IrPd2Sn4 (space group R-3m) by r2SCAN -> density of states within about 0.2 eV of the Fermi level 0.324 states/eV per atom
nickel carbide (Ni3C) (space group P6_322), (11-20) surface plane, film thickness 11.3 Å by PBEsol -> density of states within about 0.2 eV of the Fermi level 0.710 states/eV per atom
Co6GeV (space group P4/mmm), Si-for-Ge substitution, 1-in-4 replacement by r2SCAN (remark: doubtful) -> substitution energy -0.71 eV
Au4Ca5Ge (space group P4/mmm) by HISS -> density of states within about 0.2 eV of the Fermi level 0.472 states/eV per atom